AlN (wurtzite), Ca content 16.7% and Si content 16.7% of cation sites, Al₃₂Ca₈Si₈N₄₈ SQS (one configuration), (0001) film strained biaxially by +2%, homogeneous +P to -P or reverse switching through the layered hexagonal structure | DFT-LDA (remark: not checked against measurements) | switching barrier: 319.6 meV per formula unit | energy of the reversed state relative to the start, with the dopants left in place: -6.6 meV per formula unit | spontaneous polarization (half the charge switched along c): 119.1 μC/cm²
aluminum-doped Hf₀.₂₅Zr₀.₇₅O₂ in the polar Pca2_1 phase, Al on 6.25% of cation sites with compensating V_O on 1.56% of O sites, unstressed, one Zr₂₃Hf₇Al₂O₆₃ SQS, uniform polarization inversion, polar → tetragonal → reversed polar | DFT (PBEsol) (remark: not checked against measurements) | switching barrier: 37.9 meV per formula unit | energy of the reversed state relative to the start, with the dopants left in place: 33.6 meV per formula unit | spontaneous polarization (half the charge switched along c): 42.7 μC/cm²
polar orthorhombic ZrO₂ (S.G. 29, Pca21), 3.12% O site vacancies, uncompensated, (111) film, -2% biaxial strain, Zr₃₂O₆₂ supercell, uniform switching with O crossing the cation planes via Pbcm | HSE06 on r²SCAN+rVV10 geometries (remark: not checked against measurements) | switching barrier: 127.3 meV per formula unit
GaN (wurtzite), Be content 8.33% and Sn content 8.33% of cation sites, zero stress, single Ga₄₀Be₄Sn₄N₄₈ SQS, lowest-energy unconstrained switching path found, 48 f.u. reversed | HSE06 on r²SCAN+rVV10 geometries (remark: not checked against measurements) | switching barrier: 103.6 meV per formula unit